We ran GGA-PBEsol on antimony on the silicon site in 4H-silicon carbide (4H polytype, +1 charge state at the silicon h site) (remark: from a small supercell, whose images affect the defect strongly) and found that its Sb–C distance to the 3 nearest C neighbors is 2.06 angstrom, its k_stretch(Sb–C) for the 3 nearest C atoms is 14.0 eV/Å², its 4th shortest Sb–C interatomic distance is 2.07 angstrom and its k_stretch(Sb–C) for the 4th nearest C is 13.0 eV/Å².